Computed values

DFT (r2SCAN) predicts that Zr2TiSiO8 (Pm) (remark: doubtful: the cell and its end members may not have kept one structure) has a mixing energy relative to ZrTiO<sub>4</sub> and ZrSiO<sub>4</sub> in the Pmn21 structure of 1.323 meV atom⁻¹.